Compound & Case & Method & Bond length from B to the ligand's O [Å] & Shortest bond length from B to hydroxide [Å] & Longest bond length from B to hydroxide [Å] \\
\hline
aqueous [B(O2)(OH)3]²⁻ & tetrahedral, singlet, ligand bound by 1 O; ligand, in any protonation state: peroxide & B3LYP-D4/C-PCM with no outer waters & 1.483 & 1.467 & 1.489 \\